Computed values

crystal  case  method  interatomic distance between bonded O and C atoms [Å]  interatomic distance between bonded O and Si atoms [Å]  height along the surface normal, measured from the adsorbate-free slab's topmost heavy atom [Å]
pristine copper (111) substrate  O atom (bonded to C and Si; one of 3 alike) of intact adsorbed (3-aminopropyl)triethoxysilane, coverage 0.67 per nm²  r2SCAN+rVV10  1.43  1.63  4.4